DFT results

non-crystalline In-Zn oxide of metal composition In:Zn = 1:1, Zn atom (bonded to 4 O at 1.92 to 2.10 Å), melt-quench model no. 1, without defects
functional: r²SCAN with semicore states
remark: such values missed their lab check; a learned potential made the glass
⁶⁷Zn C_Q: -20.5 MHz

amorphous InGaZnO_x (In/Ga/Zn molar ratio 2/1/3), Zn atom (bonded to 4 O; 3.60 Å from the defect) at an O vacancy (charge 0; the missing O was bonded to 1 In and 2 Zn; nearest metals In at 1.2 Å, Zn at 2.3 Å, Zn at 2.4 Å, In at 3.0 Å and Zn at 3.1 Å)
functional: LAK on r²SCAN geometries
remark: such values missed their lab check; a learned potential made the glass; includes a lasting rearrangement of the glass
⁶⁷Zn C_Q: 20.9 MHz

amorphous In-Zn oxide (In:Zn = 1:3), Zn atom (bonded to 5 O at 1.92 to 2.17 Å), defect-free, quenched sample 3
functional: LAK on r²SCAN geometries
remark: such values missed their lab check; a learned potential made the glass
⁶⁷Zn C_Q: -11.0 MHz

amorphous InGaZnO4 (a-InGaZnO4), Zn atom (bonded to 3 O; to 4 O without the defect; 2.38 Å from the defect) at interstitial H (charge -1; as a hydroxyl; nearest metals Zn at 2.4 Å, Ga at 2.4 Å, Zn at 2.5 Å, In at 2.7 Å and In at 2.8 Å)
functional: r²SCAN
remark: such values missed their lab check; a learned potential made the glass; metals trap two of the electrons, and in HSE06 such forms are almost never as stable as charge +1
⁶⁷Zn C_Q: 48.2 MHz
asymmetry ηQ of the quadrupole coupling tensor: 0.65

amorphous InGaZnO_x (In/Ga/Zn molar ratio 3/1/2), Zn atom (bonded to 4 O at 1.91 to 2.08 Å), melt-quench model no. 6, without defects
functional: r²SCAN
remark: such values missed their lab check; a learned potential made the glass
⁶⁷Zn C_Q: -20.9 MHz
asymmetry ηQ of the quadrupole coupling tensor: 0.81

amorphous InGaZnO_x (In/Ga/Zn molar ratio 5/1/6), Zn atom (bonded to 4 O; 3.62 Å from the defect) at an O vacancy (charge 0; the missing O was bonded to 2 In, 1 Ga and 1 Zn; nearest metals Ga at 1.6 Å, In at 1.8 Å, Zn at 2.3 Å, In at 2.7 Å and In at 3.5 Å)
functional: r²SCAN
remark: such values missed their lab check; a learned potential made the glass
⁶⁷Zn C_Q: -20.3 MHz
asymmetry ηQ of the quadrupole coupling tensor: 0.64

amorphous InGaZnO_x (In/Ga/Zn molar ratio 1/2/1), Zn atom (bonded to 5 O; 3.44 Å from the defect) at an O vacancy holding one H (charge +1; as H on metal; the missing O was bonded to 1 In, 2 Ga and 1 Zn; nearest metals Zn at 1.9 Å, In at 2.0 Å, Ga at 2.4 Å, Ga at 2.9 Å and Ga at 3.2 Å)
functional: HSE06 on r²SCAN geometries
remark: such values missed their lab check; a learned potential made the glass; includes a lasting rearrangement of the glass; the sign means little, as η is near 1
⁶⁷Zn C_Q: -16.7 MHz

non-crystalline Ga-Zn oxide of metal composition Ga:Zn = 1:2, Zn atom (bonded to 5 O; to 4 O without the defect; 3.72 Å from the defect) at interstitial H (charge -1; as H on metal; nearest metals Zn at 1.6 Å, Zn at 1.6 Å, Zn at 2.6 Å, Zn at 2.8 Å and Zn at 3.5 Å)
functional: HSE06 on r²SCAN geometries
remark: such values missed their lab check; a learned potential made the glass; usually not the lowest form at this charge; includes a lasting rearrangement of the glass
⁶⁷Zn C_Q: 40.8 MHz

non-crystalline Ga-Zn oxide of metal composition Ga:Zn = 1:5, Zn atom (bonded to 3 O; 3.36 Å from the defect) at interstitial H (charge +1; as a hydroxyl; nearest metals Zn at 2.3 Å, Zn at 2.4 Å, Zn at 2.5 Å, Zn at 2.7 Å and Zn at 2.7 Å)
functional: LAK on r²SCAN geometries
remark: such values missed their lab check; a learned potential made the glass; includes a lasting rearrangement of the glass
⁶⁷Zn C_Q: 53.7 MHz

amorphous InGaZnO_x (In/Ga/Zn molar ratio 1/3/6), Zn atom (bonded to 4 O; 3.50 Å from the defect) at interstitial H (charge -1; as H on metal; nearest metals Zn at 1.6 Å, Zn at 1.7 Å, Zn at 2.7 Å, Zn at 3.0 Å and Zn at 3.0 Å)
functional: r²SCAN
remark: such values missed their lab check; a learned potential made the glass; usually not the lowest form at this charge
⁶⁷Zn C_Q: 37.4 MHz
asymmetry ηQ of the quadrupole coupling tensor: 0.71

amorphous InGaZnO_x (In/Ga/Zn molar ratio 2/2/1), Zn atom (with a share of the trapped electrons; neighbours O at 1.95, 2.05 and 2.42 Å; nearest metal In at 2.73 Å; 3.73 Å from the defect) at interstitial H (charge -1; as a hydroxyl; nearest metals Ga at 2.3 Å, Ga at 2.8 Å, In at 2.9 Å, Zn at 2.9 Å and In at 3.3 Å)
functional: HSE06 on r²SCAN geometries
remark: such values missed their lab check; a learned potential made the glass; metals trap two of the electrons, and in HSE06 such forms are almost never as stable as charge +1; includes a lasting rearrangement of the glass
⁶⁷Zn C_Q: 28.2 MHz
asymmetry ηQ of the quadrupole coupling tensor: 0.71

amorphous InGaZnO_x (In/Ga/Zn molar ratio 2/1/1), Zn atom (bonded to 4 O at 1.91 to 2.13 Å), melt-quench model no. 5, without defects
functional: LAK on r²SCAN geometries
remark: such values missed their lab check; a learned potential made the glass
⁶⁷Zn C_Q: 28.6 MHz